{"formula": "gas-phase ion-pair formation e⁻ + Sn(tBu) → Sn⁻ + tBu⁺ + e⁻", "xc": "PBE0-D3(BJ)//ωB97X-D3(BJ)", "remark": "not checked against measurements", "thermochemical threshold energy at 0 K [eV]": 7.18}
{"formula": "4H-CSi", "case": "Ti_i, net spin 3 μB at charge +1 and 2 μB at charge 0", "xc": "DD-r²SCAN", "remark": "the spin is unsure", "transition level above valence band (+1/0) [eV]": 3.00, "transition level below conduction band (+1/0) [eV]": 0.50}
{"formula": "reaction of SiH3-Cl with aqueous H3O⁺ that breaks the Si-Cl bond by acid hydrolysis", "case": "3 further explicit waters, etchant at 1 mol/L, associative path", "xc": "PBE0-D3(BJ)/SMD//B3LYP-D4", "remark": "this method missed its lab check; probably too high, as the hydronium must stay beside the bond", "Gibbs energy of the reactant complex relative to the separated reactants (25 °C) [kJ/mol]": 32.7, "Gibbs energy of the intermediate relative to the separated reactants (adduct, 25 °C) [kJ/mol]": 50.5, "Gibbs energy of the second transition state relative to the separated reactants (Si-Cl breaks and H transfer, 25 °C) [kJ/mol]": 60.3, "Gibbs energy of the product complex relative to the separated reactants (25 °C) [kJ/mol]": 42.8}
{"formula": "Si(NH2)2F-NHSiH3 + HF reaction in water (Si–N bond breaking, silicon nitride cluster model)", "case": "6 further explicit waters, etchant at 1 mol/L, associative path", "xc": "LC-ωPBE-D3(BJ)/SMD//B3LYP-D4", "remark": "this method missed its lab check; probably overstates the barrier, as another protonated group would leave first; ωB97M-V's Si-N barriers are far below those from measured etch rates", "Gibbs energy barrier at 25 °C (largest rise from the reactants or any minimum reached first) [kJ/mol]": 60.2, "log10 of the Eyring rate per bond in s⁻¹ (25 °C, 1 mol/L of etchant)": 2.2}
{"formula": "alpha-OSn", "case": "Au_Sn", "xc": "DD-RSH-CAM", "remark": "this method missed its lab check", "highest stable charge [e]": 0.00}
{"formula": "an O vacancy near the interface of amorphous Al2O3 on amorphous In3GaZn2O8", "case": "3.2 Å into the amorphous Al2O3 from interface 2, at a site bonded to 3 Al", "xc": "HISS", "remark": "one site in one model; one charge is only metastable; a nearby site is lower; a lower state of another sort isn't counted; not converged with the cell's size; a lower structure may be missing; the same calculation in HSE06 missed its lab check", "transition level above valence band of amorphous In3GaZn2O8 (+2/+1) [eV]": 4.79, "transition level above valence band of amorphous In3GaZn2O8 (+2/0) [eV]": 4.08}
{"formula": "Ge", "case": "H_i–O_i complex, at the measured lattice, charge +1, C2 symmetry, local vibrational mode: the 3rd highest of 5", "xc": "r2SCAN", "isotope shift of the harmonic wavenumber (D in place of the defect's H) [cm-1]": -29.4, "harmonic H/D wavenumber ratio (D in place of the defect's H)": 1.048, "isotope shift of the harmonic wavenumber (¹⁸O in place of ¹⁶O at the defect's O) [cm-1]": -32.2}
{"formula": "a-SiO2 slab with 4.1 surface OH per nm²", "case": "reaction OH* + MeSO3H → O3SMe* + H2O (MeSO3H = methanesulfonic acid), 1.45 nm² cell, gas at 10 Pa", "xc": "transition-state theory on rev-vdW-DF2//r²SCAN+rVV10", "remark": "this method missed its lab check on sticking probabilities; one patch of a glass that a learned potential made; the slab has a lower form", "Arrhenius activation energy of the reaction from the adsorbed state (250 °C) [eV]": 0.63, "log10 of the rate constant of the reaction from the adsorbed state in s⁻¹ (250 °C)": 4.9, "log10 of the reverse rate constant in s⁻¹ (250 °C)": 8.6, "log10 of the reaction probability per collision (250 °C)": -2.9}
{"formula": "monoclinic HfO2", "sg": "P21/c", "case": "N on O's site next to interstitial Cu, in its lowest form at each charge", "xc": "HSE06", "remark": "not checked against measurements", "relaxation volume (charge +1, Fermi level at the valence band top) [Å³]": 7.4, "relaxation volume (charge +1, Fermi level at the conduction band bottom) [Å³]": 7.5}
{"formula": "H-terminated Si(100)-(2×1), one H per surface dimer atom", "case": "tetrakis(ethylmethylamido)hafnium adsorbed, 1.18 nm² cell", "xc": "r²SCAN+rVV10", "remark": "not checked against measurements", "molecular adsorption energy (negative if bound) [eV]": -0.79}
{"formula": "the gas-phase ligand exchange Pt(CH3)2(CO)2 + BH3 → PtH(CH3)(CO)2 + BH2CH3", "xc": "r²SCAN-D4//ωB97X-D3(BJ)", "remark": "not checked against measurements", "activation enthalpy at 298 K (from separated reactants, singlet path) [kJ/mol]": -5.4}
{"formula": "Ta(NMe2)5 adsorbed on amorphous Al2O3 with 7.2 OH per nm²", "case": "coverage 0.45 per nm², reacted: TaC10H31N5 (with H from the surface, on O)", "xc": "r²SCAN+rVV10", "remark": "not checked against measurements; one small patch, and a learned potential made the glass; the surface is metastable, as it has a lower form; other products may be lower", "reactive adsorption energy from the gas (negative if exothermic) [eV]": -1.97}